First-principles data

α-quartz SiO₂, N at the O position paired with Mg at the Si position (NO–MgSi), charge +1, spin 1, about C1 symmetry, nucleus: Si with 4 O at 1.59 to 1.83 Å, 2.92 Å from the atom with the most spin by HSE06 (remark: the isotropic part lacks core polarization) -> principal ²⁹Si hyperfine value (smallest in size) -12.4 MHz, principal ²⁹Si hyperfine value (middle in size) -13.1 MHz, principal ²⁹Si hyperfine value (largest in size) -18.4 MHz
InGaZnO₄ (P2/m), O vacancy paired with an O vacancy (VO–VO), cation-ordered structure, O site coordinated by 2 Ga + 2 Zn (mean distance 1.99 Å) and O site coordinated by 2 Ga + 2 Zn (mean distance 1.99 Å), total magnetic moment 1 μB for q = +1 and 0 μB for q = 0, metastable configuration at q = +1 by HSE06 + one-dimensional multiphonon theory (remark: one charge is never the lowest (negative U); other routes probably dominate; such values missed their lab check badly, and real capture can be far faster) -> direct multiphonon capture cross-section at 300 K (electron capture at charge +1) 5.8e-17 cm², direct multiphonon capture cross-section at 150 K (electron capture at charge +1) 1.1e-16 cm², direct multiphonon capture cross-section at 450 K (electron capture at charge +1) 3.8e-17 cm², direct multiphonon capture coefficient at 300 K (electron capture at charge +1) 1.4e-09 cm³/s, activation energy of the capture cross-section near 300 K (electron capture at charge +1) -0.03 eV
HNMe2 adsorbed on Si(100)-(2×1), with one OH and one H on each dimer, and every OH on the same side of the row, not dissociated, surface concentration 0.85E14 cm-2 by r2SCAN+rVV10 -> shortest hydrogen bond (O-H···N, from the surface's H to the acceptor) 1.55 Å
Σ27 (115)[1-10] symmetric tilt grain boundary in bcc Mo by r²SCAN (remark: not checked against measurements) -> work of separation 4.49 J/m²
O adsorbed on clean Ge(100)-p(2×2) with tilted dimers, 18.8 atoms/nm², surface unit cell of 1.28 nm² by HSE06//r2SCAN+rVV10 (remark: a rebuilt layer, which a real surface needn't reach; r2SCAN+rVV10 missed its lab check on level shifts) -> shift of the vacuum level from the unmodified surface (against the potential deep in the slab) 1.15 eV
the gas-phase silylation HfI4 + SiH4 → Hf(SiH3)I3 + HI by ωB97X-D3(BJ) -> Hf-Si distance (new bond in the first product) 2.68 Å, Hf-Si Mayer bond order (new bond in the first product) 1.00, Hirshfeld charge on the Hf in the first product 0.40 e, H-I distance (new bond in the second product) 1.61 Å, H-I Mayer bond order (new bond in the second product) 0.99
step in which adsorbed WO₂Cl₂ and adsorbed Si react to give adsorbed WO₂Cl and adsorbed SiCl on W(110) by rev-vdW-DF2 -> W-Cl distance in the transition state (breaking bond) 2.90 Å, Cl-Si distance in the transition state (forming bond) 2.29 Å, magnitude of the transition state's imaginary frequency (rigid slab) 89 cm-1, net Bader charge on the adsorbate in the transition state -1.44 e, zero-point correction to the forward barrier 0.00 eV
CuAl₂ (I4/mcm), unsupported 0.57-nm-thick nanosheet with (110) faces, made, [001] transport at 300 K, 5-atomic-layer slab with two Al-terminated surfaces, each cleaved 1.35 Å above the underlying Al layer, top side carrying an ordered Cl adlayer of 4.9 × 10¹⁴ atoms/cm² by PBEsol on rescaled r2SCAN geometries (remark: not checked against measurements) -> ballistic conductance per width (Fermi level shifted by -0.2 eV) 3.22 G₀/nm, ballistic conductance per width (Fermi level shifted by -0.1 eV) 4.01 G₀/nm, ballistic conductance per width (Fermi level shifted by +0.1 eV) 4.60 G₀/nm, ballistic conductance per width (Fermi level shifted by +0.2 eV) 4.23 G₀/nm
the reaction CH2CHCO* + O* → CHCHCO* + OH* on Rh(111) by harmonic transition-state theory on rev-vdW-DF2 (remark: this method missed its lab check on barriers) -> log10 of the forward rate constant in s⁻¹ (200 °C, per site at unit coverages) -0.7, log10 of the forward rate constant in s⁻¹ (300 °C, per site at unit coverages) 1.8, log10 of the forward rate constant in s⁻¹ (400 °C, per site at unit coverages) 3.5, log10 of the backward rate constant in s⁻¹ (300 °C, per site at unit coverages) 3.4
amorphous Si₂N₂O surface terminated with 1.7 NH₂, 3.4 OH and 3.4 NH groups per nm², reaction N-H* + PH3 → N-PH2* + H2, in-plane cell area 1.18 nm², pressure of the gas 10 Pa by transition-state theory on rev-vdW-DF2//r2SCAN+rVV10 (remark: this method missed its lab check on sticking probabilities; its edge-sharing tetrahedra may be unusually reactive; one patch of a glass that a learned potential made; the slab has a lower form) -> log10 of the net rate per site in s⁻¹, ignoring competing reactions (150 °C) -22.7, log10 of the net rate per site in s⁻¹, ignoring competing reactions (250 °C) -18.4, log10 of the net rate per site in s⁻¹, ignoring competing reactions (350 °C) -15.4, log10 of the net rate per site in s⁻¹, ignoring competing reactions (450 °C) -13.3
non-crystalline In–Ga–Zn oxide with [In]:[Ga]:[Zn] = 1:1:2, O atom (bonded to 1 In, 1 Ga and 1 Zn at 1.78 to 2.13 Å), melt-quench model no. 1, without defects by LAK on r2SCAN geometries (remark: such values missed their lab check; a learned potential made the glass; the sign means little, as η is near 1) -> quadrupole coupling C_Q of ¹⁷O -3.57 MHz
free pair of neutral aluminum and tin atoms, pair energy minus the sum of the isolated-atom energies, lowest state found by scalar-relativistic Hartree-Fock (remark: not checked against measurements; the basis may hold a barely bound electron too tightly) -> interaction energy (0.4 Å apart) 2322.9 eV
gas-phase reaction TaCl5 + H2O → TaCl4(OH) + HCl by transition-state theory on ωB97M(2)//PBE0-D3(BJ) (remark: not checked against measurements; the barrier from the reactants' complex may be much higher) -> log10 of the rate per molecule in s⁻¹ under 100 Pa of the co-reactant (200 °C) 2.1, log10 of the rate per molecule in s⁻¹ under 100 Pa of the co-reactant (300 °C) 2.3, log10 of the rate per molecule in s⁻¹ under 100 Pa of the co-reactant (400 °C) 2.4
amorphous Al₂O₃ with 7.2×10¹⁴ OH/cm², reaction C5H7O2* + H* → Hacac at a full inhibitor layer of acetylacetone (enol) (bound by Hacac + OH* → C5H7O2* + H2O; 3.6 per nm²), 1.11 nm² surface unit cell by transition-state theory on r2SCAN+rVV10 (remark: this method missed its lab check on layers' densities and losses; one patch of a glass that a learned potential made; the loss may only thin the layer; the slab has a lower form) -> log10 of the net rate per site in s⁻¹, ignoring competing reactions (150 °C) 1.0, log10 of the net rate per site in s⁻¹, ignoring competing reactions (250 °C) 3.4, log10 of the net rate per site in s⁻¹, ignoring competing reactions (350 °C) 5.0, log10 of the net rate per site in s⁻¹, ignoring competing reactions (450 °C) 6.1
1T-HfSe₂ monolayer, free-standing, with adjacent upper-face and lower-face Se vacancies at minimum separation and one Ni atom by r2SCAN+rVV10 (remark: this method missed its lab check; the empty opening is metastable) -> binding energy (at its deepest site, against the free atom, positive if bound) 5.38 eV, energy relative to the free atom (at the transition state for passing through) -4.18 eV, energy relative to bulk Ni (at its deepest site) -0.53 eV, energy relative to bulk Ni (at the transition state for passing through) 0.66 eV, energy relative to an adatom on the pristine sheet (at its deepest site) -1.37 eV, energy relative to an adatom on the pristine sheet (at the transition state for passing through) -0.18 eV
non-crystalline In–Ga–Zn oxide with [In]:[Ga]:[Zn] = 2:1:1, Ga atom (bonded to 4 O; 3.75 Å from the defect) at an O vacancy holding two H (charge 0; as two H on metals; the missing O was bonded to 2 In and 2 Zn; nearest metals Zn at 2.0 Å, In at 2.1 Å, In at 2.2 Å, Zn at 2.5 Å and Zn at 3.4 Å) by HSE06 on r2SCAN geometries (remark: such values missed their lab check; a learned potential made the glass) -> quadrupole coupling C_Q of ⁷¹Ga -20.2 MHz